First-principles data

HSE06 gives La2ZnO4 (I4/mmm, #139) a calculated Eg^dir of 4.33 eV, a mass density of 7.02 g/cm³ and a decomposition energy ΔEd (compound minus competing phases) of 115 meV per atom.
r²SCAN gives CsNaRhH5 (Ama2, #40) a calculated Eg^dir of 2.87 eV.